DFT results

According to r2SCAN+rVV10, the (211) surface of PH₄Br (phosphonium bromide) (space group P4/nmm) has a surface energy σ of 0.28 J/m^2.
According to r2SCAN+rVV10, MgZrSnO₄ (space group Pc) has a density of 5.16 g cm⁻³, a decomposition energy (negative if stable) of 78 meV per atom and an energy of cohesion of 6.07 eV atom⁻¹.
At the r2SCAN+DMFT at 600 K with U = 6.8 eV and a fixed double counting level, tetragonal iron monosulfide (u: 6.8, double counting: fixed, bands: r2scan, kelvin: 600) shows a spectral weight on magnetic ions normalised to the total at the poorer edge of the DMFT energy gap, assigned 0 if there is no gap or a broad band sets it of 0.00 %.
At the r²SCAN level, Li₂NiSc₂O₅ (space group R3m) shows a G of 60 GPa and an E of 155 GPa.
According to DD-r2SCANH, MgBO2F (space group Pbca) has a calculated electronic band gap of 11.54 eV.
According to r²SCAN, NdMnN2 (space group Pmmn) has a mean atomic volume of 12.9 A^3/atom.
According to r2SCAN+rVV10, GaBAs₂ (space group I-42d) has a bulk modulus B_0 of 103 GPa.
According to r2SCAN+U, AcCuO₃ (space group Pm-3m) has a calculated E_g^dir of 0.82 eV.
According to r2SCAN+rVV10, TaNb2Te5 (space group C2/m) has a highest magnetic moment on any atom of 0.13 μB, a spontaneous magnetization of 0.00 T, a magnitude of the spin polarization at the Fermi level of 0.00 % and an energy change from FM to the most stable non-FM ordering of -6 meV per magnetic atom.
At the r²SCAN level, the (001) surface of Ba4Mn3O10 (space group Cmce) shows a surface energy σ of 0.88 J/m^2.
At the r²SCAN level, Ca₉La₃Ni₃Ti₅TaN₁₈ (space group Fmm2) (remark: the magnetic order is undecided) shows a net magnetic moment μ of 0.00 Bohr magnetons per atom.
According to r²SCAN, Sr₂ZnGeS₅ (space group Pbca) has a mean atomic volume of 23.6 A^3/atom.
At the r²SCAN level, CuSnCl₃ (space group R3c) shows a calculated E_g^dir of 2.39 eV and a calculated band gap with SOC of 2.27 eV.
At the r²SCAN level, TiAg₅Hg (space group Pmma) shows a density of 10.53 g cm⁻³, a decomposition energy (negative if stable) of 17 meV per atom and a DOS(E_F) of 0.37 per eV per atom.
At the r2SCAN+U level, Fe2O(O2)2 (space group Imm2) shows a largest altermagnetic band splitting of 1.37 eV, an average altermagnetic (AM) splitting of opposite-spin bands of 0.167 eV and an energy of the lowest non-altermagnetic order relative to the lowest altermagnetic order of 9.1 meV per magnetic atom.
According to r2SCANh, Cs3Bi2Cu3S6 (space group C2/m) has a calculated electronic band gap of 1.66 eV.